Relaxed structures from a DFT study of the reaction N-H* + Sb(NMe2)3 → N-Sb(NMe2)2* + HNMe2 (first ligand exchange) on β-Si3N4(0001) with 6.0 NH2 and 6.0 NH per nm²

They can include metastable forms and reference structures, such as a clean host or a free molecule. Learned potentials proposed many of the starting structures, and made any amorphous part.

A slab (C4H56N71SbSi45), relaxed in r2SCAN+rVV10 with the first 60 atoms held:
177
Lattice="13.1581 0 0 -6.5791 11.3953 0 0 0 27.5" pbc="T T F"
H 10.907 0.976 6
H 6.859 1.361 6
H 1.971 1.461 6
H 4.328 4.775 6
H 0.28 5.159 6
H 8.55 5.26 6
H -2.251 8.573 6
H 6.859 8.958 6
H 1.971 9.058 6
H 4.546 1.866 6.36
H -0.657 2.727 6.36
H 9.269 3.005 6.359
H -2.033 5.664 6.36
H 5.922 6.525 6.36
H 2.689 6.803 6.359
H 4.546 9.463 6.36
H -0.657 10.323 6.36
H -3.89 10.602 6.359
N 8.772 0 7.197
Si 10.487 0.212 7.197
Si 7.731 1.379 7.197
Si 1.52 2.207 7.197
N -0.203 2.392 7.197
N 4.609 2.426 7.197
N 8.752 2.779 7.197
N 2.193 3.798 7.197
Si 3.908 4.011 7.197
Si 1.152 5.177 7.197
Si 8.099 6.006 7.197
N -1.97 6.225 7.197
N 6.376 6.191 7.197
N 2.173 6.577 7.197
N -4.386 7.597 7.197
Si -2.672 7.809 7.197
Si 7.731 8.975 7.197
Si 1.52 9.804 7.197
N -0.203 9.989 7.197
N 4.609 10.023 7.197
N -4.406 10.375 7.197
N 4.386 0 8.649
N 10.985 1.02 8.649
N 1.97 1.372 8.649
N 6.783 1.406 8.649
Si 5.059 1.591 8.649
Si -1.152 2.42 8.649
Si 9.251 3.586 8.649
N -2.193 3.799 8.649
N 4.406 4.818 8.649
N 0.203 5.205 8.649
N 8.549 5.171 8.649
Si -1.52 5.389 8.649
Si 5.427 6.218 8.649
Si 2.672 7.384 8.649
N 4.386 7.597 8.649
N -2.173 8.617 8.649
N 1.97 8.969 8.649
N 6.782 9.003 8.649
Si 5.059 9.188 8.649
Si -1.152 10.017 8.649
Si -3.908 11.183 8.649
Si 10.491 0.202 10.099
Si 7.737 1.389 10.105
Si 1.507 2.209 10.101
N -0.218 2.394 10.092
N 4.621 2.413 10.097
N 8.759 2.792 10.094
N 2.193 3.8 10.132
Si 3.915 3.998 10.102
Si 1.159 5.19 10.102
Si 8.084 6.005 10.102
N -1.963 6.211 10.094
N 6.359 6.192 10.095
N 2.181 6.593 10.097
N -4.386 7.596 10.13
Si -2.665 7.797 10.1
Si 7.739 8.986 10.1
Si 1.506 9.803 10.106
N -0.219 9.986 10.095
N 4.615 10.011 10.092
N -4.398 10.389 10.094
N 2.193 11.393 10.133
N 10.99 1.007 11.547
Si 5.076 9.187 11.549
N 1.956 1.377 11.554
N 6.8 1.413 11.562
Si 5.082 1.585 11.56
Si -1.163 2.413 11.552
Si 9.241 3.598 11.558
N 10.961 3.799 11.649
N 4.408 4.804 11.556
N 0.214 5.222 11.556
N 8.526 5.173 11.557
Si -1.508 5.386 11.556
Si 5.413 6.209 11.556
Si 2.664 7.402 11.56
N -2.171 8.6 11.554
N 1.948 8.973 11.565
N 6.793 9.013 11.553
Si -1.164 10.005 11.555
Si -3.912 11.198 11.556
N 4.386 0 11.65
N 4.384 7.601 11.655
N -0.148 2.431 12.926
N 4.57 2.455 12.939
N 8.742 2.725 12.94
N 6.415 6.218 12.939
N -2.028 6.251 12.936
N 2.179 6.518 12.945
N -0.159 10.02 12.938
N 4.572 10.065 12.928
N -4.411 10.322 12.937
Si 10.479 0.244 13.014
Si 7.717 1.36 13.041
Si 1.543 2.209 13.017
Si 3.902 4.023 13.018
Si 1.142 5.156 13.019
Si 8.109 6.003 13.02
Si -2.695 7.823 13.013
Si 7.717 8.96 13.018
Si 1.533 9.804 13.037
N 2.197 3.8 13.185
N 8.761 7.594 13.182
N 2.201 11.39 13.199
H 4.177 1.823 13.634
H 9.496 2.689 13.627
H -0.487 3.111 13.606
H -2.448 5.617 13.615
H 2.956 6.436 13.603
H 6.074 6.891 13.624
H 4.199 9.413 13.611
H -3.654 10.271 13.618
H -0.497 10.708 13.612
N 10.935 1.181 14.389
N 6.744 1.267 14.448
N 2.096 1.377 14.427
N 4.343 4.928 14.429
N 0.127 5.078 14.415
N 8.668 5.174 14.429
N -2.255 8.741 14.405
N 6.715 8.9 14.432
H 11.917 1.392 14.497
H -0.544 5.822 14.542
H 1.823 7.97 14.475
H -1.28 8.987 14.49
N 1.991 8.97 14.473
H 1.784 0.425 14.558
H 8.358 4.223 14.569
H 5.328 5.117 14.556
H 6.096 9.684 14.585
H 6.076 1.984 14.674
H 7.113 0.765 15.251
H 10.521 0.894 15.264
H 2.022 1.911 15.282
H 3.928 4.577 15.282
H 0.614 4.869 15.275
H 8.615 5.711 15.283
H -2.638 8.416 15.282
H 7.225 8.674 15.276
H 2.359 6.308 16.076
H -0.168 9.124 16.122
Sb 2.795 9.767 16.142
H 0.969 7.268 16.615
H 4.632 6.964 16.806
H -1.026 10.498 16.829
N 1.069 10.648 16.815
C 1.962 6.922 16.902
C -0.138 9.859 16.927
N 2.829 8.033 17.234
C 4.159 7.571 17.596
H 8.725 0.751 17.819
H 1.846 6.265 17.775
H 4.815 8.419 17.807
C 7.804 0.172 17.927
H 6.967 0.882 17.948
H -0.209 9.324 17.887
H 4.11 6.956 18.503
H 1.251 11.064 18.907

A slab (C4H56N71SbSi45), relaxed in r2SCAN+rVV10 with the first 60 atoms held:
177
Lattice="13.1581 0 0 -6.5791 11.3953 0 0 0 27.5" pbc="T T F"
H 10.907 0.976 6
H 6.859 1.361 6
H 1.971 1.461 6
H 4.328 4.775 6
H 0.28 5.159 6
H 8.55 5.26 6
H -2.251 8.573 6
H 6.859 8.958 6
H 1.971 9.058 6
H 4.546 1.866 6.36
H -0.657 2.727 6.36
H 9.269 3.005 6.359
H -2.033 5.664 6.36
H 5.922 6.525 6.36
H 2.689 6.803 6.359
H 4.546 9.463 6.36
H -0.657 10.323 6.36
H -3.89 10.602 6.359
N 8.772 0 7.197
Si 10.487 0.212 7.197
Si 7.731 1.379 7.197
Si 1.52 2.207 7.197
N -0.203 2.392 7.197
N 4.609 2.426 7.197
N 8.752 2.779 7.197
N 2.193 3.798 7.197
Si 3.908 4.011 7.197
Si 1.152 5.177 7.197
Si 8.099 6.006 7.197
N -1.97 6.225 7.197
N 6.376 6.191 7.197
N 2.173 6.577 7.197
N -4.386 7.597 7.197
Si -2.672 7.809 7.197
Si 7.731 8.975 7.197
Si 1.52 9.804 7.197
N -0.203 9.989 7.197
N 4.609 10.023 7.197
N -4.406 10.375 7.197
N 4.386 0 8.649
N 10.985 1.02 8.649
N 1.97 1.372 8.649
N 6.783 1.406 8.649
Si 5.059 1.591 8.649
Si -1.152 2.42 8.649
Si 9.251 3.586 8.649
N -2.193 3.799 8.649
N 4.406 4.818 8.649
N 0.203 5.205 8.649
N 8.549 5.171 8.649
Si -1.52 5.389 8.649
Si 5.427 6.218 8.649
Si 2.672 7.384 8.649
N 4.386 7.597 8.649
N -2.173 8.617 8.649
N 1.97 8.969 8.649
N 6.782 9.003 8.649
Si 5.059 9.188 8.649
Si -1.152 10.017 8.649
Si -3.908 11.183 8.649
N 8.773 -0.001 10.131
Si 10.494 0.201 10.101
Si 7.738 1.389 10.102
Si 1.507 2.209 10.103
N -0.219 2.394 10.095
N 4.617 2.412 10.094
N 8.759 2.792 10.095
N 2.193 3.8 10.13
Si 3.914 3.998 10.102
Si 1.158 5.189 10.103
Si 8.085 6.007 10.101
N -1.964 6.21 10.095
N 6.361 6.192 10.093
N 2.18 6.591 10.095
N -4.386 7.597 10.132
Si -2.665 7.797 10.102
Si 7.738 8.988 10.102
Si 1.506 9.804 10.102
N -0.219 9.987 10.095
N 4.618 10.011 10.094
N -4.398 10.389 10.095
N 10.991 1.004 11.555
N 1.954 1.378 11.555
N 6.794 1.418 11.555
Si 5.074 1.583 11.556
Si -1.161 2.41 11.557
Si 9.244 3.601 11.556
N 4.417 4.8 11.554
N 0.213 5.224 11.559
N 8.529 5.175 11.557
Si -1.508 5.386 11.557
Si 5.416 6.209 11.553
Si 2.668 7.4 11.556
N 4.386 7.598 11.645
N -2.165 8.595 11.557
N 1.952 8.972 11.557
N 6.796 9.017 11.557
Si 5.076 9.185 11.555
Si -1.163 10.003 11.557
Si -3.913 11.2 11.556
N -2.193 11.392 11.647
N -2.194 3.799 11.653
N -0.15 2.425 12.935
N 4.564 2.445 12.938
N 8.753 2.723 12.937
N -2.032 6.245 12.946
N 6.418 6.227 12.936
N 2.186 6.519 12.94
N -0.156 10.015 12.938
N 4.562 10.049 12.936
N -4.409 10.327 12.938
Si 10.475 0.226 13.015
Si 7.72 1.362 13.02
Si 1.547 2.207 13.025
Si 3.906 4.02 13.015
Si 1.151 5.155 13.018
Si 8.11 6.011 13.017
Si -2.685 7.829 13.022
Si 7.722 8.964 13.022
Si 1.538 9.806 13.02
N 8.771 0.001 13.182
N 2.202 3.8 13.168
N -4.388 7.599 13.188
H 4.136 1.819 13.62
H 9.508 2.68 13.62
H -0.495 3.084 13.631
H -2.504 5.614 13.597
H 2.956 6.46 13.607
H 6.08 6.909 13.615
H 4.145 9.418 13.618
H -3.66 10.299 13.629
H -0.498 10.689 13.621
H -0.604 5.807 14.343
N 10.928 1.124 14.422
N 6.722 1.29 14.428
N 2.11 1.409 14.444
N 4.352 4.913 14.428
N 0.161 5.137 14.446
N 8.664 5.166 14.42
N -2.242 8.74 14.42
N 6.72 8.891 14.428
N 2.108 8.978 14.425
H 11.917 1.286 14.548
H 8.34 4.216 14.539
H 5.332 5.134 14.536
H 1.838 8.014 14.55
H 1.786 0.467 14.607
H 6.044 2.025 14.563
H -1.263 8.936 14.571
H 6.054 9.637 14.566
H 10.504 0.792 15.278
H 7.213 1.072 15.283
H 1.979 2.004 15.261
H 3.968 4.532 15.284
H 8.591 5.692 15.28
H -2.704 8.466 15.274
H 7.212 8.669 15.283
H 2.049 9.5 15.288
H -0.725 2.964 15.871
H -1.953 4.793 16.066
Sb 1.065 5.43 16.246
H -2.431 6.484 16.191
H 0.047 1.628 16.739
N 1.128 3.427 16.725
C -1.968 5.649 16.741
C -0.134 2.712 16.752
N -0.642 5.979 17.208
H -1.025 8.053 17.492
H -0.733 2.941 17.648
H -2.626 5.402 17.586
H 2.209 2.065 17.902
C 1.929 3.126 17.901
H 2.852 3.711 17.896
C -0.619 7.174 18.021
H 0.402 7.413 18.329
H 1.402 3.327 18.848
H -1.216 7.038 18.932

A slab (C4H56N71SbSi45), relaxed in r2SCAN+rVV10 with the first 60 atoms held:
177
Lattice="13.1581 0 0 -6.5791 11.3953 0 0 0 27.5" pbc="T T F"
H 10.907 0.976 6
H 6.859 1.361 6
H 1.971 1.461 6
H 4.328 4.775 6
H 0.28 5.159 6
H 8.55 5.26 6
H -2.251 8.573 6
H 6.859 8.958 6
H 1.971 9.058 6
H 4.546 1.866 6.36
H -0.657 2.727 6.36
H 9.268 3.005 6.359
H -2.033 5.664 6.36
H 5.922 6.525 6.36
H 2.69 6.803 6.359
H 4.546 9.463 6.36
H -0.657 10.323 6.36
H -3.89 10.602 6.359
N 8.772 0 7.197
Si 10.487 0.212 7.197
Si 7.731 1.378 7.197
Si 1.52 2.207 7.197
N -0.203 2.392 7.197
N 4.609 2.426 7.197
N 8.752 2.779 7.197
N 2.193 3.798 7.197
Si 3.908 4.011 7.197
Si 1.152 5.177 7.197
Si 8.099 6.006 7.197
N -1.97 6.225 7.197
N 6.376 6.19 7.197
N 2.173 6.577 7.197
N -4.386 7.597 7.197
Si -2.672 7.809 7.197
Si 7.731 8.975 7.197
Si 1.52 9.804 7.197
N -0.203 9.989 7.197
N 4.609 10.023 7.197
N -4.406 10.375 7.197
N 4.386 0 8.649
N 10.985 1.02 8.649
N 1.97 1.372 8.649
N 6.782 1.406 8.649
Si 5.059 1.591 8.649
Si -1.152 2.42 8.649
Si 9.251 3.586 8.649
N -2.193 3.798 8.649
N 4.406 4.818 8.649
N 0.203 5.205 8.649
N 8.549 5.171 8.649
Si -1.52 5.39 8.649
Si 5.427 6.218 8.649
Si 2.672 7.384 8.649
N 4.386 7.597 8.649
N -2.173 8.617 8.649
N 1.97 8.969 8.649
N 6.782 9.003 8.649
Si 5.059 9.188 8.649
Si -1.152 10.017 8.649
Si -3.908 11.183 8.649
N 8.772 0 10.132
Si 10.492 0.201 10.102
Si 7.738 1.39 10.103
Si 1.505 2.208 10.102
N -0.22 2.392 10.096
N 4.617 2.413 10.095
N 8.76 2.792 10.095
N 2.193 3.799 10.131
Si 3.914 3.998 10.102
Si 1.159 5.188 10.102
Si 8.085 6.006 10.102
N -1.962 6.212 10.096
N 6.36 6.19 10.095
N 2.182 6.59 10.095
N -4.387 7.597 10.13
Si -2.666 7.797 10.102
Si 7.738 8.987 10.101
Si 1.506 9.804 10.102
N -0.219 9.989 10.095
N 4.617 10.01 10.095
N -4.4 10.389 10.094
N 4.385 0.001 11.647
N 10.989 1.003 11.557
N 1.952 1.377 11.556
N 6.794 1.419 11.557
Si 5.075 1.586 11.556
Si -1.163 2.409 11.558
Si 9.247 3.602 11.557
N 4.412 4.799 11.557
N 0.216 5.218 11.556
N 8.533 5.176 11.556
Si -1.504 5.388 11.558
Si 5.418 6.205 11.558
Si 2.668 7.398 11.556
N -2.171 8.602 11.553
N 1.952 8.971 11.556
N 6.795 9.017 11.555
Si 5.076 9.184 11.556
Si -1.165 10.006 11.555
Si -3.913 11.2 11.555
N -2.192 3.8 11.652
N 4.388 7.596 11.654
N -0.158 2.416 12.94
N 4.565 2.45 12.941
N 8.752 2.724 12.937
N 6.425 6.216 12.939
N -2.009 6.259 12.94
N 2.184 6.514 12.939
N -0.16 10.012 12.934
N 4.562 10.052 12.937
N -4.407 10.326 12.937
Si 10.473 0.23 13.021
Si 7.72 1.363 13.021
Si 1.537 2.206 13.02
Si 3.898 4.021 13.019
Si 1.144 5.156 13.018
Si 8.121 6.009 13.02
Si -2.677 7.83 13.021
Si 7.727 8.961 13.016
Si 1.532 9.803 13.02
N 2.194 3.795 13.182
N -4.383 7.599 13.18
N 2.19 11.393 13.184
H 4.148 1.817 13.623
H 9.507 2.683 13.622
H -0.499 3.089 13.626
H -2.418 5.628 13.629
H 2.957 6.435 13.601
H 6.087 6.895 13.62
H 4.154 9.419 13.621
H -3.649 10.282 13.618
H -0.517 10.652 13.641
N 10.907 1.126 14.432
N 6.729 1.301 14.438
N 2.1 1.378 14.429
N 4.332 4.932 14.422
N 0.145 5.086 14.427
N 8.683 5.178 14.427
H 1.829 7.967 14.427
N -2.263 8.737 14.431
N 6.727 8.893 14.424
N 2.046 8.962 14.436
H 1.785 0.429 14.571
H 11.883 1.331 14.589
H 6.059 2.046 14.563
H 8.37 4.229 14.568
H 5.31 5.138 14.57
H -0.508 5.845 14.567
H 6.075 9.65 14.569
H -1.292 8.908 14.659
H 10.436 0.846 15.281
H 7.25 1.128 15.289
H 2.043 1.919 15.281
H 3.874 4.649 15.276
H 0.65 4.881 15.278
H 8.637 5.716 15.282
H -2.778 8.455 15.254
H 7.217 8.661 15.277
H 4.255 7.943 15.496
Sb 1.896 9.778 16.274
H 0.617 7.066 16.636
H -1.131 7.379 16.573
C 4.237 7.915 16.586
H 4.56 6.912 16.893
N 0.091 9.071 16.872
H 4.991 8.628 16.966
C -0.188 7.668 17.06
N 2.898 8.17 17.085
H -1.865 9.822 17.085
H -0.58 10.997 17.351
C -0.86 9.952 17.508
H -0.276 7.405 18.126
C 2.857 8.124 18.535
H -0.933 9.777 18.594
H 3.089 7.109 18.882
H 1.856 8.377 18.895
H 3.578 8.805 19.018

A slab (C4H56N71SbSi45), relaxed in r2SCAN+rVV10 with the first 60 atoms held:
177
Lattice="13.1581 0 0 -6.5791 11.3953 0 0 0 27.5" pbc="T T F"
H 10.907 0.976 6
H 6.859 1.361 6
H 1.971 1.461 6
H 4.328 4.775 6
H 0.28 5.159 6
H 8.55 5.26 6
H -2.251 8.573 6
H 6.859 8.958 6
H 1.971 9.058 6
H 4.546 1.866 6.36
H -0.657 2.727 6.36
H 9.269 3.005 6.359
H -2.033 5.664 6.36
H 5.922 6.525 6.36
H 2.689 6.803 6.359
H 4.546 9.463 6.36
H -0.657 10.323 6.36
H -3.89 10.602 6.359
N 8.772 0 7.197
Si 10.487 0.212 7.197
Si 7.731 1.379 7.197
Si 1.52 2.207 7.197
N -0.203 2.392 7.197
N 4.609 2.426 7.197
N 8.752 2.779 7.197
N 2.193 3.798 7.197
Si 3.908 4.011 7.197
Si 1.152 5.177 7.197
Si 8.099 6.006 7.197
N -1.97 6.225 7.197
N 6.376 6.191 7.197
N 2.173 6.577 7.197
N -4.386 7.597 7.197
Si -2.672 7.809 7.197
Si 7.731 8.975 7.197
Si 1.52 9.804 7.197
N -0.203 9.989 7.197
N 4.609 10.023 7.197
N -4.406 10.375 7.197
N 4.386 0 8.649
N 10.985 1.02 8.649
N 1.97 1.372 8.649
N 6.783 1.406 8.649
Si 5.059 1.591 8.649
Si -1.152 2.42 8.649
Si 9.251 3.586 8.649
N -2.193 3.799 8.649
N 4.406 4.818 8.649
N 0.203 5.205 8.649
N 8.549 5.171 8.649
Si -1.52 5.389 8.649
Si 5.427 6.218 8.649
Si 2.672 7.384 8.649
N 4.386 7.597 8.649
N -2.173 8.617 8.649
N 1.97 8.969 8.649
N 6.782 9.003 8.649
Si 5.059 9.188 8.649
Si -1.152 10.017 8.649
Si -3.908 11.183 8.649
N 8.772 0 10.131
Si 10.493 0.201 10.101
Si 7.738 1.391 10.102
Si 1.506 2.208 10.101
N -0.219 2.393 10.094
N 4.616 2.412 10.094
N 8.76 2.793 10.095
N 2.193 3.799 10.131
Si 3.914 3.998 10.101
Si 1.16 5.189 10.101
Si 8.086 6.007 10.101
N -1.961 6.212 10.095
N 6.36 6.19 10.095
N 2.183 6.59 10.096
N -4.387 7.597 10.129
Si -2.665 7.798 10.103
Si 7.738 8.987 10.101
Si 1.505 9.805 10.1
N -0.219 9.988 10.095
N 4.617 10.01 10.095
N -4.4 10.389 10.094
N 10.989 1.005 11.554
N 1.953 1.376 11.555
N 6.793 1.421 11.555
Si 5.074 1.582 11.553
Si -1.163 2.409 11.556
Si 9.248 3.604 11.555
N 4.413 4.799 11.557
N 0.218 5.221 11.557
N 8.534 5.177 11.555
Si -1.503 5.39 11.559
Si 5.418 6.205 11.557
Si 2.668 7.399 11.558
N -2.171 8.6 11.557
N 1.954 8.972 11.553
N 6.794 9.015 11.555
Si 5.075 9.184 11.556
Si -1.165 10.003 11.557
Si -3.913 11.198 11.555
N -2.195 11.393 11.646
N -2.191 3.801 11.651
N 4.387 7.596 11.655
N -0.156 2.413 12.938
N 4.561 2.444 12.937
N 8.753 2.728 12.935
N 6.425 6.217 12.939
N -2.009 6.258 12.943
N 2.181 6.519 12.948
N -0.158 10.008 12.934
N 4.563 10.055 12.936
N -4.409 10.325 12.939
Si 10.475 0.233 13.018
Si 7.718 1.369 13.019
Si 1.538 2.205 13.019
Si 3.901 4.016 13.016
Si 1.146 5.154 13.019
Si 8.121 6.01 13.019
Si -2.674 7.832 13.03
Si 7.724 8.96 13.017
Si 1.534 9.81 13.013
N 8.769 0.006 13.177
N 2.196 3.795 13.181
N -4.384 7.6 13.181
H 4.142 1.811 13.618
H 9.507 2.687 13.62
H -0.498 3.087 13.622
H -2.43 5.626 13.624
H 2.962 6.434 13.601
H 6.085 6.895 13.62
H 4.159 9.422 13.624
H -3.649 10.278 13.617
H -0.522 10.63 13.653
N 10.909 1.128 14.429
N 6.728 1.313 14.435
N 2.101 1.377 14.428
N 4.345 4.915 14.424
N 0.139 5.067 14.419
N 8.683 5.179 14.426
H 1.853 7.997 14.428
N -2.27 8.732 14.445
N 6.719 8.891 14.426
N 2.072 8.99 14.432
H 6.048 2.052 14.545
H 1.79 0.427 14.567
H 11.885 1.328 14.591
H 8.367 4.23 14.567
H 5.326 5.122 14.552
H -0.542 5.799 14.56
H 6.071 9.652 14.567
H -1.312 8.916 14.715
H 10.428 0.863 15.278
H 7.247 1.161 15.29
H 2.046 1.915 15.282
H 3.92 4.59 15.281
H 0.616 4.828 15.276
H 8.635 5.717 15.28
H -2.819 8.477 15.254
H 7.212 8.665 15.279
H 4.32 7.525 15.808
H 0.514 7.165 16.064
H 2.717 6.865 16.156
Sb 1.933 9.92 16.217
C 3.568 7.384 16.6
N 0.11 9.115 16.708
H -1.026 7.366 16.893
C 0.026 7.681 16.893
N 3.158 8.622 17.234
H 5.137 9.447 17.232
H 4.001 6.713 17.355
H -1.707 9.59 17.635
H -0.54 10.912 17.577
C -0.64 9.833 17.722
H 0.483 7.336 17.834
C 4.279 9.262 17.901
H 3.977 10.219 18.333
H 4.638 8.629 18.723
H -0.332 9.592 18.752
